DFT results

Pd3Se2 (space group R32, rhombohedral) by r²SCAN => wavelength of the dip in reflectivity 630 nm, dip reflectivity R_dip 56 %
Ti2PdPtCu2Al2 (space group P-4m2, tetragonal) by r²SCAN => wavelength of the dip in reflectivity 420 nm, dip reflectivity R_dip 37 %
Ba3SnN (space group P63/mmc) by r²SCAN+rVV10 => wavelength of the dip in reflectivity 500 nm, dip reflectivity R_dip 28 %
Mg3HfPt12 (space group P4/mmm, tetragonal) by r²SCAN => wavelength of the dip in reflectivity 650 nm, dip reflectivity R_dip 54 %
Zr6Ru5Zn (space group Immm, orthorhombic) by r²SCAN => wavelength of the dip in reflectivity 480 nm, dip reflectivity R_dip 48 %
Hf6NiRh5 (space group Immm, orthorhombic) by r²SCAN => wavelength of the dip in reflectivity 470 nm, dip reflectivity R_dip 33 %
Fe3Ge (space group I4/mmm, tetragonal) by r²SCAN => wavelength of the dip in reflectivity 520 nm, dip reflectivity R_dip 48 %
Sr2IrInC (space group P4/mmm) by r²SCAN => wavelength of the dip in reflectivity 410 nm, dip reflectivity R_dip 37 %
Ru3PdAl4 (space group Pmmm, orthorhombic) by r²SCAN => wavelength of the dip in reflectivity 720 nm, dip reflectivity R_dip 40 %
CaAgSi (space group P-6m2) by r²SCAN => wavelength of the dip in reflectivity 500 nm, dip reflectivity R_dip 47 %
Y3HfRu4 (space group R-3m, rhombohedral) by r²SCAN => wavelength of the dip in reflectivity 420 nm, dip reflectivity R_dip 35 %
PtSn2 (space group P21/c) by r²SCAN => wavelength of the dip in reflectivity 610 nm, dip reflectivity R_dip 48 %
Sr2AgZn3Si4 (space group P-4m2, tetragonal) by r²SCAN => wavelength of the dip in reflectivity 570 nm, dip reflectivity R_dip 43 %
HfV4Mo5 (space group P4/mmm, tetragonal) by r²SCAN => wavelength of the dip in reflectivity 430 nm, dip reflectivity R_dip 54 %
Pt9AuAl2 (space group P4/mmm) by r²SCAN => wavelength of the dip in reflectivity 700 nm, dip reflectivity R_dip 62 %
SrCuAl3 (space group I4mm, tetragonal) by r²SCAN => wavelength of the dip in reflectivity 480 nm, dip reflectivity R_dip 50 %